CoSi (P213), Ta on Co's site / DFT (r2SCAN) (remark: it's magnetic in only some functionals) / defect relaxation volume (216-site supercell): 14.5 Å^3 / nearest defect atom–Si distance: 2.41 angstrom / Bader charge of the Ta defect atom: 0.90 e / m_loc(Ta defect), sign relative to the total moment of the cell: 0.44 μB
fluorite-type CoSi2, Ga atom occupying a Co lattice site adjacent to a Co monovacancy, in the most stable geometry along its diffusion pathway / DFT (r2SCAN) (remark: not checked against measurements) / relaxation volume: 5.6 Å^3
fcc Rh, substitutional Mn adjacent to a single vacancy, in the most stable geometry along its diffusion pathway / DFT (r2SCAN) (remark: a rival form or path lies close; the same calculation in PBEsol missed its lab check) / relaxation volume: -4.6 Å^3
monoclinic ZrO2 (P21/c), F on O's site next to Si on Zr's site, in its lowest form at each charge / hybrid DFT (HSE06) (remark: not checked against measurements) / relaxation volume (charge state -1, electron reservoir at the VBM): 7.7 Å^3 / relaxation volume in charge state -1 with the Fermi level at the conduction band minimum: 8.2 Å^3 / ∂E^f/∂ε_biax, (001) plane, tensile ε > 0, q = -1, E_F = VBM: -103 meV/% / ∂E_form/∂ε for [100] uniaxial loading with free lateral relaxation, tensile strain positive, charge -1, Fermi energy at the VBM: -100 meV/%
diamond cubic Si, substitutional Ga adjacent to interstitial H, lowest-energy configuration for each charge state / DD-r2SCAN / V_rel (q = 0): 11.3 Å^3 / lower bound over defect orientations of the formation energy change per unit tensile biaxial strain in the (001) plane, defect charge 0: -91 meV/% / maximum dE_f/dε over defect orientations for biaxial tensile strain in the (001) plane, charge state 0: -84 meV/% / strain sensitivity of the defect formation energy under [110] uniaxial tensile stress, signed minimum over orientations (q = 0): -55 meV/% / maximum ∂E_form/∂ε over orientations, uniaxial tension along [110] with lateral relaxation, charge state 0: -31 meV/%
Mo3Al (Pm-3n), Al vacancy / DFT (r2SCAN) / defect relaxation volume (216-site supercell): -6.0 Å^3 / vacancy-to-nearest-Mo distance: 2.71 angstrom
face-centered cubic Ag, substitutional Ni / RPBE (remark: the same calculation in PBEsol missed its lab check) / relaxation volume: -8.2 Å^3 / strain derivative of the formation energy under tensile biaxial strain in the (111) plane: 44 meV/% / strain coefficient of the formation energy for uniaxial stress along [100], tension positive: 6 meV/%
Al4Ca (I4/mmm, no. 139), Ca-on-Al antisite, site of multiplicity 4 and symmetry -4m2 / DFT (r2SCAN) / defect relaxation volume (125-site supercell): 22.6 Å^3
wurtzite AlN (P63mc, no. 186), Ag atom occupying an Al lattice site, lowest-energy configuration for each charge state / DFT (r2SCAN) (remark: not checked against measurements) / relaxation volume (charge state -1, electron reservoir at the VBM): 9.7 Å^3 / relaxation volume in charge state -1 with the Fermi level at the conduction band minimum: 2.9 Å^3 / ∂E^f/∂ε_biax, (001) plane, tensile ε > 0, q = -1, E_F = VBM: -341 meV/% / ∂E_form/∂ε for [100] uniaxial loading with free lateral relaxation, tensile strain positive, charge -1, Fermi energy at the VBM: -122 meV/%
zinc-blende SiGe (F-43m), interstitial H, an ordered alloy, in its lowest form at each charge / DD-r2SCAN (remark: not checked against measurements) / relaxation volume (charge state -1, electron reservoir at the VBM): 1.7 Å^3 / relaxation volume in charge state -1 with the Fermi level at the conduction band minimum: 4.4 Å^3 / ∂E^f/∂ε_biax, (001) plane, tensile ε > 0, q = -1, E_F = VBM: -12 meV/% / strain sensitivity of the defect formation energy under [110] uniaxial tensile stress, signed minimum over orientations (q = -1, Fermi level at VBM): -12 meV/% / upper limit over orientations of the formation energy vs. tensile strain slope, uniaxial stress along [110], charge -1, Fermi energy at the valence band edge: 1 meV/%
Al2Cu (I4/mcm, no. 140), Mo atom occupying a Cu lattice site / DFT (r2SCAN) / defect relaxation volume (192-site supercell): 10.1 Å^3 / nearest defect atom–Cu distance: 2.49 angstrom / Bader charge of the Mo defect atom: -2.96 e
Cu (Fm-3m), Co on Cu's site / RPBE (remark: the same calculation in PBEsol missed its lab check) / relaxation volume: -0.9 Å^3 / strain derivative of the formation energy under tensile biaxial strain in the (111) plane: 9 meV/% / strain coefficient of the formation energy for uniaxial stress along [100], tension positive: 1 meV/%
AlNi (Pm-3m, no. 221), interstitial N, N at its preferred site, with 2 Ni and 4 Al in its coordination shell / DFT (r2SCAN) (remark: rough, from a coarse k-mesh) / relaxation volume: 8.8 Å^3
wurtzite GaN (P63mc, no. 186), Li atom occupying a Ga lattice site adjacent to interstitial F, lowest-energy configuration for each charge state / hybrid DFT (HSE06) (remark: not checked against measurements) / relaxation volume (charge state -2, electron reservoir at the VBM): 10.5 Å^3 / relaxation volume in charge state -2 with the Fermi level at the conduction band minimum: -1.7 Å^3 / ∂E^f/∂ε_biax, (001) plane, tensile ε > 0, q = -2, E_F = VBM: -107 meV/% / strain sensitivity of the defect formation energy under [100] uniaxial tensile stress, signed minimum over orientations (q = -2, Fermi level at VBM): -49 meV/% / upper limit over orientations of the formation energy vs. tensile strain slope, uniaxial stress along [100], charge -2, Fermi energy at the valence band edge: -30 meV/%
rock-salt MgO, N atom occupying an O lattice site adjacent to an O monovacancy, in the most stable geometry along its diffusion pathway / DFT (r2SCAN) (remark: a rival form or path lies close; not checked against measurements) / relaxation volume (charge state +1, electron reservoir at the VBM): 7.5 Å^3 / relaxation volume in charge state +1 with the Fermi level at the conduction band minimum: 17.3 Å^3
4H-CSi, F atom occupying a C lattice site adjacent to a N atom occupying a C lattice site, lowest-energy configuration for each charge state / DFT (r2SCAN) (remark: not checked against measurements) / relaxation volume (charge state -1, electron reservoir at the VBM): 6.3 Å^3 / relaxation volume in charge state -1 with the Fermi level at the conduction band minimum: 5.9 Å^3 / ∂E^f/∂ε_biax, (001) plane, tensile ε > 0, q = -1, E_F = VBM: -14 meV/% / strain sensitivity of the defect formation energy under [100] uniaxial tensile stress, signed minimum over orientations (q = -1, Fermi level at VBM): -27 meV/% / upper limit over orientations of the formation energy vs. tensile strain slope, uniaxial stress along [100], charge -1, Fermi energy at the valence band edge: 24 meV/%